{"compound": "YNi2", "space_group": "Fd-3m", "method": "DFT (r2SCAN)", "bare Drude plasma energy [eV]": 3.02, "energy of the lowest plasmon mode [eV]": 13.00, "plasmonic quality factor −ε_1/ε_2 at 633 nm": 0.24, "solar absorptance of an opaque sample [%]": 37, "VLT (10 nm film) [%]": 20, "interband ε_2 averaged over 800–2500 nm": 53}
{"compound": "tetragonal Ca₅InPd₂", "space_group": "I4/mcm, No. 140", "method": "DFT (r2SCAN)", "mean Bader basin volume V_Bader of Ca [Å3]": 16.9, "mean Bader basin volume V_Bader of Pd [Å3]": 38.1, "mean Bader basin volume V_Bader of In [Å3]": 65.1}
{"compound": "monoclinic Ba₆Br₃P₂Rh", "space_group": "C2/m, No. 12", "method": "r2SCAN+rVV10", "electron effective mass m_e* at 3° from a [mₑ]": 1.4, "electron effective mass along a direction 3° from the reciprocal axis c* [mₑ]": 2.1, "electron effective mass along [010] [mₑ]": 2.1}
{"compound": "tetragonal NNb₈", "space_group": "P4₂/mnm, No. 136", "method": "DFT (r2SCAN)", "modulus of elasticity in shear [GPa]": 54.8, "Young's modulus [GPa]": 150, "transverse contraction ratio": 0.37, "ρ [g/cm³]": 8.36, "bulk modulus (K) [GPa]": 195, "elastic anisotropy (universal index)": 0.20}
{"compound": "tetragonal CaSbZr", "space_group": "I4/mmm, No. 139", "method": "r2SCAN+rVV10", "imaginary part of the interband dielectric function at 3 eV": 10, "imaginary part of the interband dielectric function at 5 eV": 11}
{"compound": "cubic Ba₁₂Pd₆Sb", "space_group": "Im3̄, No. 204", "method": "DFT (r2SCAN)", "μ_0M_s [T]": 0.014, "P(E_F) [%]": 2}
{"compound": "NiRh2S4", "space_group": "Fd-3m", "method": "DFT (r2SCAN)", "C11 [GPa]": 164, "C12 [GPa]": 76.4, "C44 [GPa]": 41.9}
{"compound": "Pd2AgGa6", "space_group": "C2/m", "method": "DFT (r2SCAN)", "CIELAB lightness L*": 84, "color coordinate a*": -1, "CIELAB yellow-blue coordinate b*": -2, "chroma in the CIE L*a*b* colour space": 2}
{"compound": "triclinic C₁₃H₁₃F₃N₂O₄S", "space_group": "P1̄, No. 2", "method": "r2SCAN+rVV10", "effective electron mass m*_e (∥ [011̄]) [mₑ]": 1.5, "electron effective mass at 23° from [110] [mₑ]": 29, "electron effective mass at 23° from [11̄0] [mₑ]": 46}
{"compound": "monoclinic CrP₂RbSe₇", "space_group": "C2, No. 5", "method": "r2SCAN+rVV10", "maximum spin moment within an atomic sphere [μ_B]": 2.85}
{"compound": "RhPd2Au", "space_group": "R-3m", "method": "hybrid DFT (HSE06)", "calculated VBM–CBM gap [eV]": 0.0}
{"compound": "tetragonal AsFeO₄", "space_group": "I4̄, No. 82", "method": "r2SCAN+U shifted to the HSE06 gap", "long-wavelength refractive index": 1.66, "electronic part of the relative permittivity (ε_el)": 2.74, "real refractive index (589 nm)": 1.69, "optical birefringence (λ → ∞)": 0.020, "birefringence at 589 nm": 0.021, "ν_d": 26}